Relaxed structures from a DFT study of Au on Si's site next to interstitial F in Si (Fd-3m)

They can include metastable forms and reference structures, such as a clean host or a free molecule. Learned potentials proposed many of the starting structures, and made any amorphous part.

A periodic cell (AuFSi255), relaxed in r2SCAN:
257
Lattice="-10.8885 10.8885 10.8885 10.8885 -10.8885 10.8885 10.8885 10.8885 -10.8885" pbc="T T T"
Si 9.528 9.524 -9.524
Si 10.89 8.165 -8.165
Si 9.526 6.805 -6.805
Si 12.248 9.526 -6.803
Si 9.515 12.233 -6.797
Si 5.44 5.443 -5.434
Si 10.881 5.443 -5.44
Si 8.165 8.164 -5.442
Si 13.606 8.165 -5.443
Si 10.887 10.879 -5.437
Si 4.071 4.099 -4.061
Si 9.519 4.082 -4.079
Si 14.957 4.087 -4.089
Si 6.803 6.809 -4.08
Si 12.244 6.805 -4.081
Si 9.526 9.522 -4.08
Si 6.804 12.25 -4.083
Si 5.437 2.73 -2.715
Si 10.884 2.729 -2.715
Si 8.152 5.443 -2.714
Si 13.605 5.447 -2.72
Si 2.712 5.48 -2.698
Si 5.444 8.179 -2.721
Si 10.884 8.162 -2.716
Si 8.172 10.892 -2.724
Si 5.443 13.617 -2.727
Si 2.724 16.336 -2.726
Si 9.519 1.365 -1.362
Si 14.957 1.356 -1.356
Si 12.246 4.089 -1.355
Si 17.661 4.063 -1.382
Si 9.52 6.803 -1.358
Si 14.969 6.805 -1.36
Si 6.811 9.54 -1.361
Si 4.086 12.255 -1.369
Si 1.364 14.975 -1.362
Si 4.07 1.384 -1.346
Si 1.355 4.13 -1.315
Si 6.775 4.101 -1.343
Si 4.062 6.858 -1.338
Si 12.246 9.511 -1.344
Si 2.772 8.43 -0.119
Si 5.439 0.012 -0.001
Si 10.881 0.004 0
Si 18.948 2.607 -0.036
Si 2.71 2.747 0.035
Si 8.152 2.731 -0.001
Si 13.605 2.725 0.003
Si 10.883 5.449 0.005
Si 16.329 5.437 -0.007
Si 5.405 5.472 0.026
Si 8.161 8.167 0.001
Si 13.612 8.161 0.011
Si 10.888 10.885 0.006
Si 5.508 10.956 -0.004
Si 2.727 13.614 -0.006
Si 0.005 16.331 0.005
F -0.183 6.413 0.965
Si -1.284 9.47 1.331
Si 4.151 9.616 1.335
Si 9.524 -1.358 1.361
Si 1.358 1.346 1.363
Si 17.628 1.3 1.37
Si 6.797 1.37 1.364
Si 12.244 1.363 1.361
Si 4.05 4.118 1.412
Si 9.52 4.086 1.359
Si 14.969 4.085 1.361
Si 6.797 6.814 1.37
Si 12.247 6.81 1.366
Si 9.524 9.525 1.362
Si 1.369 12.255 1.359
Si 6.848 12.294 1.363
Si -1.363 14.972 1.363
Si 4.083 14.975 1.359
Si 1.361 17.696 1.354
Au 2.056 7.155 1.706
Si 10.889 -2.72 2.721
Si 2.725 -0.007 2.723
Si 8.161 0.006 2.719
Si 13.606 0.001 2.721
Si 19.044 -0.014 2.724
Si -0.015 2.686 2.719
Si 5.437 2.732 2.735
Si 10.884 2.728 2.718
Si 16.327 2.722 2.723
Si 8.161 5.446 2.723
Si 13.612 5.455 2.717
Si 5.426 8.167 2.721
Si 10.887 8.172 2.729
Si -2.677 10.849 2.703
Si 2.763 10.923 2.716
Si 8.166 10.887 2.721
Si 0 13.61 2.718
Si 5.457 13.626 2.719
Si -2.724 16.331 2.727
Si 2.708 16.331 2.71
Si 0.119 8.209 2.778
Si 2.757 5.335 2.992
Si -1.293 6.773 4.036
Si 9.527 -4.08 4.079
Si 6.799 -1.359 4.074
Si 12.248 -1.359 4.082
Si 17.688 -1.37 4.085
Si 4.082 1.354 4.089
Si 9.526 1.364 4.078
Si 14.967 1.364 4.081
Si -4.082 4.085 4.083
Si 6.811 4.084 4.096
Si 12.247 4.1 4.067
Si 9.525 6.805 4.082
Si -4.058 9.514 4.07
Si 6.798 9.523 4.079
Si 1.444 9.569 4.126
Si -1.351 12.237 4.075
Si 9.529 12.242 4.077
Si 4.099 12.274 4.089
Si -4.084 14.968 4.09
Si 1.352 14.973 4.082
Si 4.057 17.698 4.059
Si 1.326 3.981 4.173
Si 4.149 6.783 4.171
Si 8.156 -2.72 5.43
Si 13.614 -2.721 5.437
Si 5.445 -0.005 5.447
Si 10.887 0.007 5.435
Si 16.333 0.003 5.439
Si -2.724 2.723 5.447
Si 8.172 2.72 5.448
Si 13.61 2.75 5.419
Si -5.441 5.449 5.441
Si 10.888 5.449 5.442
Si -2.682 8.147 5.411
Si 8.166 8.165 5.443
Si -5.428 10.882 5.438
Si 5.444 10.887 5.444
Si -2.719 13.601 5.442
Si 2.716 13.617 5.442
Si 8.163 13.599 5.43
Si 5.403 16.331 5.405
Si 2.72 2.659 5.498
Si 0.002 5.426 5.469
Si 5.506 5.441 5.51
Si 2.763 8.162 5.483
Si 0.011 10.9 5.456
Si 6.738 -4.074 6.742
Si 12.247 -4.082 6.79
Si 4.078 -1.363 6.809
Si 9.516 -1.354 6.789
Si 14.971 -1.355 6.796
Si 1.358 1.321 6.847
Si 6.804 1.361 6.806
Si 12.247 1.401 6.765
Si -1.369 4.078 6.822
Si 4.086 4.075 6.812
Si 9.53 4.088 6.807
Si 14.973 4.091 6.799
Si -4.064 6.807 6.788
Si 1.368 6.803 6.812
Si 6.846 6.808 6.849
Si 12.253 6.807 6.802
Si -6.8 9.537 6.805
Si -1.351 9.519 6.794
Si 4.1 9.534 6.833
Si 9.529 9.522 6.798
Si 6.803 12.245 6.801
Si -4.086 12.252 6.808
Si 1.365 12.26 6.816
Si 8.058 -5.48 8.049
Si 10.874 -2.727 8.132
Si 13.608 0.051 8.104
Si 10.876 -8.139 8.192
Si 5.439 -2.722 8.166
Si 2.722 -0.025 8.194
Si 8.165 0.001 8.167
Si 0.003 2.717 8.175
Si 5.444 2.717 8.174
Si 10.891 2.728 8.162
Si -2.727 5.446 8.172
Si 2.727 5.438 8.172
Si 8.191 5.442 8.193
Si -5.433 8.171 8.155
Si 0 8.162 8.167
Si 5.458 8.164 8.184
Si 10.891 8.166 8.164
Si -8.165 10.902 8.173
Si -2.719 10.886 8.158
Si 2.716 10.887 8.175
Si 8.163 10.875 8.155
Si 5.419 13.596 8.152
Si 9.387 -4.102 9.348
Si 12.219 -1.276 9.427
Si 6.808 -1.363 9.531
Si -1.358 1.362 9.533
Si 4.085 1.354 9.535
Si 9.522 1.373 9.523
Si -4.085 4.086 9.529
Si 1.364 4.082 9.532
Si 6.804 4.083 9.532
Si -6.797 6.808 9.517
Si -1.364 6.807 9.529
Si 4.084 6.802 9.532
Si 9.543 6.807 9.541
Si -4.084 9.535 9.524
Si 1.352 9.525 9.53
Si 6.809 9.524 9.539
Si 9.52 12.228 9.517
Si 10.503 -5.63 10.702
Si 8.176 -2.747 10.863
Si 5.448 -0.004 10.893
Si 10.894 0.019 10.872
Si -2.696 2.75 10.887
Si 2.724 2.718 10.892
Si 8.163 2.724 10.89
Si -5.445 5.448 10.887
Si 5.444 5.442 10.893
Si 0.006 5.45 10.888
Si -8.162 8.167 10.88
Si -2.725 8.172 10.887
Si 2.709 8.155 10.888
Si 8.171 8.163 10.895
Si 5.404 10.851 10.887
Si 10.887 10.88 10.886
Si 9.388 -6.983 12.233
Si 6.815 -4.097 12.236
Si -4.084 6.808 12.246
Si -6.805 9.528 12.242
Si 4.089 -1.364 12.256
Si 6.827 1.34 12.251
Si 1.364 1.357 12.252
Si -1.344 4.098 12.251
Si 4.092 4.071 12.252
Si 1.361 6.8 12.252
Si 6.805 6.802 12.252
Si 4.058 9.504 12.254
Si 8.174 -5.471 13.588
Si 5.458 -2.73 13.603
Si 2.727 0 13.617
Si 0.003 2.719 13.61
Si 5.458 2.708 13.615
Si 2.726 5.435 13.611
Si -2.718 5.451 13.607
Si -5.45 8.167 13.603
Si 5.439 8.158 13.611
Si 4.089 -4.077 14.97
Si 1.362 -1.353 14.98
Si 4.089 1.36 14.981
Si -4.08 4.094 14.968
Si 1.364 4.077 14.971
Si 4.083 6.798 14.973
Si 2.727 -2.716 16.334
Si 0.001 0.011 16.344
Si 2.725 2.728 16.345
Si -0.001 5.441 16.324
Si 1.355 1.38 17.712
Si -1.37 4.073 17.671
Si 1.364 -1.361 20.41

A periodic cell (AuFSi255, net moment 2 μB), relaxed in HSE06:
257
Lattice="-10.8781 10.8781 10.8781 10.8781 -10.8781 10.8781 10.8781 10.8781 -10.8781" pbc="T T T"
Si 10.813 8.293 -8.024
Si 6.801 9.516 -6.801
Si 5.441 5.439 -5.439
Si 10.884 5.445 -5.435
Si 8.154 8.153 -5.439
Si 5.442 10.877 -5.439
Si 4.081 4.08 -4.08
Si 9.522 4.082 -4.079
Si 14.957 4.079 -4.08
Si 6.796 6.8 -4.074
Si 12.243 6.804 -4.074
Si 4.082 9.517 -4.079
Si 9.518 9.518 -4.08
Si 6.798 12.239 -4.078
Si 4.078 14.958 -4.076
Si 5.439 2.72 -2.72
Si 10.88 2.719 -2.72
Si 16.317 2.718 -2.719
Si 2.722 5.438 -2.719
Si 8.159 5.441 -2.72
Si 13.599 5.437 -2.719
Si 5.438 8.159 -2.716
Si 10.877 8.16 -2.718
Si 2.722 10.876 -2.72
Si 8.158 10.877 -2.719
Si 5.439 13.6 -2.716
Si 4.08 1.359 -1.359
Si 9.52 1.361 -1.36
Si 14.96 1.358 -1.358
Si 1.361 4.079 -1.359
Si 6.801 4.081 -1.36
Si 12.239 4.079 -1.36
Si 4.079 6.799 -1.358
Si 9.518 6.8 -1.36
Si 14.957 6.795 -1.357
Si 1.364 9.516 -1.359
Si 6.797 9.52 -1.358
Si 12.234 9.518 -1.357
Si 4.078 12.241 -1.357
Si 4.081 17.667 -1.361
Si 0.006 0.004 0.007
Si 10.88 0.001 -0.001
Si 16.32 0 0.001
Si 5.493 0.054 -0.002
Si 2.721 2.72 -0.001
Si 8.181 2.742 -0.002
Si 13.6 2.719 0
Si 0.008 5.437 0.008
Si 5.44 5.441 -0.001
Si 10.885 5.445 -0.002
Si 2.721 8.158 0.002
Si 8.158 8.16 0
Si 13.59 8.151 0
Si 5.439 10.88 0.001
Si 2.703 13.596 -0.004
F 0.69 16.947 0.715
Si 14.959 -1.359 1.359
Si 4.153 -1.286 1.376
Si 1.365 1.364 1.366
Si 6.836 1.396 1.365
Si 12.24 1.36 1.358
Si 17.673 1.365 1.362
Si -1.36 4.079 1.362
Si 4.079 4.082 1.357
Si 9.532 4.093 1.361
Si 14.956 4.08 1.361
Si 1.361 6.8 1.362
Si 6.799 6.801 1.359
Si 12.237 6.798 1.362
Si -1.36 9.516 1.365
Si 4.08 9.52 1.36
Si 9.519 9.518 1.361
Si 1.355 12.23 1.356
Si 6.803 12.235 1.362
Si 4.08 14.959 1.351
Au 2.118 18.442 2.115
Si 5.47 -2.702 2.738
Si 16.316 -2.72 2.72
Si 2.737 0.031 2.738
Si 8.171 0.007 2.717
Si 13.599 -0.001 2.718
Si 19.032 0.001 2.715
Si -0.001 2.72 2.722
Si 5.446 2.732 2.717
Si 10.884 2.723 2.717
Si 16.315 2.723 2.721
Si -2.72 5.438 2.722
Si 2.715 5.438 2.715
Si 8.162 5.445 2.717
Si 13.599 5.441 2.72
Si 0.002 8.158 2.722
Si 5.439 8.16 2.719
Si 10.879 8.16 2.72
Si -2.721 10.875 2.723
Si 2.719 10.877 2.719
Si 8.162 10.876 2.721
Si -0.006 13.596 2.703
Si 5.438 13.594 2.714
Si 2.854 16.258 2.854
Si 14.959 -4.08 4.081
Si 12.242 -1.374 4.065
Si 6.824 -1.347 4.092
Si -1.36 1.359 4.081
Si 4.092 1.384 4.092
Si 9.527 1.359 4.073
Si 14.96 1.359 4.078
Si -4.081 4.08 4.082
Si 1.356 4.082 4.08
Si 6.798 4.088 4.073
Si 12.242 4.079 4.078
Si -1.359 6.799 4.079
Si 4.067 6.802 4.068
Si 9.518 6.803 4.078
Si -4.08 9.516 4.083
Si 1.359 9.52 4.081
Si 6.798 9.521 4.079
Si -1.358 12.241 4.078
Si 4.076 12.24 4.077
Si -4.076 14.958 4.078
Si 1.35 14.959 4.079
Si -1.36 17.667 4.081
Si 4.155 -4.062 4.156
Si 1.376 -1.286 4.154
Si 10.88 -5.441 5.441
Si 8.171 -2.723 5.446
Si 13.599 -2.721 5.439
Si 5.442 0.003 5.442
Si 10.879 -0.024 5.416
Si -2.72 2.72 5.44
Si 2.716 2.732 5.446
Si 8.15 2.711 5.422
Si 13.6 2.717 5.437
Si -5.439 5.439 5.442
Si -0.001 5.441 5.441
Si 5.418 5.44 5.419
Si 10.875 5.435 5.432
Si -2.716 8.159 5.438
Si 2.718 8.16 5.44
Si 8.158 8.161 5.438
Si -5.44 10.877 5.442
Si 0.001 10.88 5.439
Si 5.438 10.881 5.439
Si -2.717 13.6 5.439
Si 2.713 13.594 5.438
Si 5.494 -5.442 5.495
Si 2.737 -2.702 5.471
Si -0.002 0.054 5.494
Si 9.52 -6.8 6.801
Si 6.836 -4.075 6.837
Si 12.241 -4.081 6.799
Si 9.527 -1.368 6.798
Si 4.092 -1.347 6.824
Si 12.243 1.32 6.76
Si 1.364 1.397 6.836
Si 6.798 1.359 6.799
Si -1.361 4.081 6.801
Si 4.072 4.088 6.799
Si 9.506 4.066 6.773
Si -4.074 6.8 6.796
Si 1.358 6.801 6.799
Si 6.765 6.802 6.765
Si 12.234 6.795 6.791
Si -6.801 9.516 6.802
Si -1.359 9.52 6.798
Si 4.079 9.521 6.799
Si 9.52 9.517 6.803
Si -4.078 12.239 6.799
Si 1.362 12.235 6.804
Si 6.8 12.237 6.8
Si 8.149 -0.02 8.15
Si 10.851 2.648 8.089
Si 8.096 5.413 8.097
Si 10.88 -8.159 8.159
Si 8.182 -5.442 8.183
Si 5.446 -2.723 8.171
Si 10.884 -2.723 8.162
Si 2.716 0.007 8.172
Si -0.003 2.742 8.182
Si 5.421 2.711 8.15
Si -2.72 5.441 8.16
Si 2.717 5.445 8.162
Si 13.581 5.434 8.157
Si 10.875 8.143 8.157
Si -5.439 8.153 8.154
Si -0.001 8.16 8.159
Si 5.438 8.161 8.158
Si -2.719 10.877 8.158
Si 2.721 10.877 8.162
Si 8.162 10.878 8.162
Si 12.216 3.982 9.421
Si 9.433 6.78 9.433
Si 9.522 -9.518 9.522
Si 6.8 -6.8 9.521
Si 9.533 -4.079 9.534
Si 6.798 -1.368 9.527
Si 9.505 1.332 9.505
Si -1.361 1.361 9.521
Si 4.072 1.359 9.528
Si -4.08 4.082 9.522
Si 1.36 4.094 9.533
Si 6.772 4.066 9.506
Si -1.36 6.8 9.519
Si 4.077 6.803 9.519
Si -4.08 9.519 9.519
Si 1.36 9.518 9.52
Si 6.802 9.517 9.521
Si 12.229 9.522 9.517
Si 10.631 5.182 10.635
Si -8.025 8.293 10.811
Si 8.159 -8.159 10.88
Si 5.44 -5.441 10.88
Si 8.162 -2.723 10.885
Si -0.002 0.001 10.88
Si 5.414 -0.026 10.879
Si 10.874 -0.008 10.875
Si 8.084 2.645 10.851
Si -2.721 2.719 10.88
Si 2.716 2.723 10.885
Si -5.436 5.445 10.885
Si -0.002 5.446 10.886
Si 5.432 5.435 10.875
Si 8.157 8.143 10.876
Si -2.719 8.16 10.877
Si 2.72 8.16 10.88
Si 6.799 -4.081 12.241
Si 4.064 -1.375 12.242
Si 6.757 1.318 12.244
Si 1.358 1.36 12.241
Si 9.416 3.977 12.216
Si -1.36 4.079 12.24
Si 4.077 4.079 12.243
Si -4.075 6.804 12.244
Si 1.361 6.799 12.238
Si 6.791 6.794 12.234
Si -1.357 9.518 12.235
Si 9.517 9.522 12.23
Si 5.439 -2.722 13.6
Si 2.718 -0.001 13.6
Si -0.001 2.719 13.6
Si 5.436 2.717 13.601
Si -2.719 5.437 13.6
Si 2.72 5.441 13.6
Si 8.156 5.433 13.581
Si -0.001 8.152 13.592
Si 4.08 -4.08 14.96
Si 1.359 -1.359 14.96
Si -1.359 1.358 14.96
Si 4.078 1.359 14.961
Si -4.08 4.079 14.958
Si 1.36 4.081 14.957
Si -1.357 6.795 14.957
Si 2.719 -2.72 16.316
Si 0.001 0 16.32
Si -2.719 2.718 16.317
Si 2.72 2.723 16.316
Si 1.361 1.365 17.674
Si 2.715 0.001 19.032

A periodic cell (AuFSi255), relaxed in HSE06:
257
Lattice="-10.8781 10.8781 10.8781 10.8781 -10.8781 10.8781 10.8781 10.8781 -10.8781" pbc="T T T"
Si 9.519 9.514 -9.514
Si 10.88 8.157 -8.157
Si 9.517 6.798 -6.797
Si 12.237 9.516 -6.797
Si 9.506 12.22 -6.79
Si 5.435 5.437 -5.428
Si 10.871 5.438 -5.435
Si 8.156 8.155 -5.436
Si 13.593 8.157 -5.438
Si 10.877 10.868 -5.432
Si 4.067 4.095 -4.056
Si 9.509 4.077 -4.075
Si 6.794 6.802 -4.074
Si 12.232 6.798 -4.078
Si 9.517 9.513 -4.077
Si 6.797 12.238 -4.079
Si 5.432 2.727 -2.712
Si 10.873 2.725 -2.714
Si 8.143 5.437 -2.711
Si 13.592 5.441 -2.718
Si 2.708 5.475 -2.695
Si 5.436 8.17 -2.716
Si 10.874 8.153 -2.714
Si 8.165 10.881 -2.722
Si 5.438 13.605 -2.725
Si 2.722 16.321 -2.723
Si 9.509 1.364 -1.361
Si 14.943 1.354 -1.355
Si 12.234 4.084 -1.355
Si 17.645 4.059 -1.381
Si 9.51 6.796 -1.357
Si 14.954 6.798 -1.359
Si 6.806 9.53 -1.36
Si 4.082 12.244 -1.368
Si 1.363 14.961 -1.362
Si 4.066 1.384 -1.343
Si 1.353 4.12 -1.32
Si 6.766 4.098 -1.341
Si 4.052 6.854 -1.332
Si 12.235 9.501 -1.342
Si 2.768 8.438 -0.121
Si 5.434 0.012 -0.002
Si 10.87 0.004 -0.001
Si 18.93 2.605 -0.037
Si 2.707 2.745 0.036
Si 8.143 2.729 -0.002
Si 13.592 2.722 0.003
Si 10.873 5.443 0.004
Si 16.313 5.431 -0.008
Si 5.397 5.467 0.027
Si 8.153 8.159 0.001
Si 13.6 8.153 0.011
Si 5.508 10.949 -0.005
Si 10.878 10.874 0.006
Si 2.725 13.602 -0.006
Si 0.006 16.315 0.006
F -0.145 6.4 0.952
Si -1.283 9.461 1.325
Si 4.153 9.613 1.332
Si 9.515 -1.357 1.36
Si 1.357 1.345 1.361
Si 17.612 1.298 1.369
Si 6.791 1.368 1.364
Si 12.232 1.361 1.359
Si 4.044 4.115 1.415
Si 9.51 4.082 1.357
Si 14.954 4.08 1.36
Si 6.791 6.807 1.368
Si 12.235 6.803 1.364
Si 9.516 9.516 1.36
Si 1.368 12.244 1.357
Si 6.844 12.285 1.363
Si -1.362 14.958 1.362
Si 4.079 14.962 1.357
Si 1.36 17.68 1.353
Au 2.091 7.166 1.722
Si 10.879 -2.717 2.718
Si 2.722 -0.007 2.721
Si 8.153 0.006 2.716
Si 13.593 0.001 2.718
Si 19.026 -0.015 2.721
Si -0.016 2.683 2.716
Si 5.431 2.729 2.731
Si 10.873 2.725 2.715
Si 16.311 2.719 2.72
Si 8.153 5.44 2.721
Si 13.599 5.45 2.714
Si 5.42 8.159 2.718
Si 10.877 8.164 2.726
Si -2.672 10.836 2.7
Si 2.761 10.913 2.712
Si 8.158 10.876 2.718
Si 0 13.597 2.715
Si 5.452 13.614 2.716
Si -2.722 16.315 2.725
Si 2.705 16.315 2.708
Si 0.119 8.195 2.769
Si 2.757 5.326 3.003
Si -1.289 6.761 4.03
Si 9.518 -4.075 4.075
Si 6.792 -1.357 4.07
Si 12.236 -1.358 4.077
Si 17.671 -1.369 4.081
Si 4.078 1.352 4.085
Si 9.517 1.362 4.074
Si 14.953 1.363 4.077
Si -4.078 4.081 4.079
Si 6.805 4.08 4.091
Si 12.234 4.096 4.062
Si 9.516 6.799 4.078
Si -4.053 9.504 4.066
Si 6.792 9.513 4.074
Si 1.446 9.555 4.118
Si -1.348 12.224 4.071
Si 9.52 12.23 4.073
Si 4.095 12.262 4.085
Si -4.079 14.953 4.087
Si 1.351 14.959 4.078
Si 4.054 17.681 4.055
Si 1.321 3.972 4.175
Si 4.15 6.775 4.173
Si 8.148 -2.718 5.424
Si 13.6 -2.718 5.432
Si 5.44 -0.005 5.441
Si 10.877 0.007 5.429
Si 16.318 0.002 5.433
Si -2.721 2.719 5.441
Si 8.164 2.717 5.442
Si 13.598 2.748 5.413
Si -5.435 5.444 5.435
Si 10.878 5.444 5.436
Si -2.675 8.138 5.402
Si 8.158 8.157 5.437
Si -5.421 10.871 5.432
Si 0.013 10.886 5.448
Si 5.439 10.877 5.438
Si -2.716 13.587 5.436
Si 2.714 13.604 5.437
Si 8.155 13.585 5.424
Si 5.397 16.315 5.4
Si 2.719 2.655 5.495
Si 0.002 5.419 5.467
Si 5.506 5.434 5.509
Si 2.761 8.152 5.477
Si 6.732 -4.07 6.735
Si 12.235 -4.078 6.784
Si 4.075 -1.362 6.802
Si 9.506 -1.352 6.782
Si 14.957 -1.354 6.79
Si 1.357 1.318 6.841
Si 6.798 1.359 6.799
Si 12.235 1.401 6.757
Si -1.369 4.073 6.816
Si 4.083 4.071 6.806
Si 9.522 4.084 6.8
Si 14.96 4.087 6.792
Si -4.058 6.801 6.78
Si 1.368 6.796 6.807
Si 6.843 6.802 6.845
Si 12.241 6.801 6.795
Si -6.793 9.528 6.798
Si -1.349 9.509 6.786
Si 4.096 9.525 6.826
Si 9.52 9.512 6.791
Si -4.082 12.24 6.801
Si 1.364 12.246 6.808
Si 6.797 12.233 6.794
Si 4.065 14.961 6.793
Si 8.05 -5.476 8.041
Si 10.862 -2.724 8.123
Si 13.596 0.054 8.094
Si -5.426 8.163 8.145
Si -2.716 10.875 8.149
Si 8.155 10.863 8.147
Si 5.413 13.582 8.144
Si 10.866 -8.135 8.181
Si 5.434 -2.719 8.158
Si 2.72 -0.027 8.188
Si 8.157 0.001 8.159
Si 0.003 2.714 8.168
Si 5.439 2.714 8.166
Si 10.881 2.727 8.154
Si -2.724 5.441 8.164
Si 2.725 5.433 8.164
Si 8.185 5.437 8.187
Si 0 8.154 8.159
Si 5.452 8.156 8.176
Si 10.881 8.158 8.156
Si -8.156 10.892 8.165
Si 2.713 10.876 8.166
Si 9.377 -4.099 9.34
Si 12.202 -1.268 9.413
Si 6.801 -1.361 9.521
Si -1.356 1.36 9.524
Si 4.082 1.353 9.527
Si 9.511 1.374 9.514
Si -4.081 4.083 9.52
Si 1.364 4.077 9.523
Si 6.798 4.08 9.523
Si -6.79 6.802 9.507
Si -1.362 6.801 9.52
Si 4.08 6.796 9.523
Si 9.535 6.801 9.533
Si -4.08 9.526 9.515
Si 1.351 9.517 9.521
Si 6.803 9.515 9.53
Si 9.51 12.215 9.507
Si 10.495 -5.628 10.687
Si 8.167 -2.745 10.851
Si 5.444 -0.005 10.883
Si 10.883 0.022 10.86
Si -2.692 2.748 10.876
Si 2.722 2.715 10.882
Si 8.155 2.723 10.88
Si -5.44 5.443 10.876
Si 0.007 5.445 10.877
Si 5.439 5.436 10.882
Si 2.706 8.147 10.877
Si -8.154 8.159 10.869
Si -2.723 8.164 10.877
Si 8.163 8.154 10.885
Si 5.398 10.84 10.876
Si 10.876 10.869 10.875
Si 9.379 -6.975 12.22
Si 6.807 -4.093 12.225
Si 4.085 -1.363 12.244
Si 6.822 1.338 12.24
Si 1.363 1.355 12.241
Si -1.342 4.094 12.24
Si 4.089 4.067 12.241
Si -4.08 6.802 12.234
Si 1.36 6.793 12.241
Si 6.799 6.795 12.241
Si -6.799 9.52 12.23
Si 4.055 9.494 12.242
Si 8.165 -5.467 13.574
Si 5.453 -2.727 13.591
Si 2.725 0 13.604
Si 0.003 2.717 13.597
Si 5.454 2.704 13.602
Si -2.716 5.446 13.593
Si 2.724 5.43 13.598
Si -5.444 8.159 13.59
Si 5.434 8.15 13.598
Si 4.085 -4.073 14.955
Si 1.361 -1.353 14.965
Si 4.085 1.358 14.967
Si -4.076 4.09 14.953
Si 1.363 4.073 14.957
Si 4.08 6.791 14.958
Si 2.724 -2.713 16.318
Si 0.002 0.01 16.327
Si 2.723 2.726 16.33
Si -0.002 5.436 16.308
Si 1.355 1.376 17.693
Si -1.368 4.068 17.653
Si 1.363 -1.36 20.39
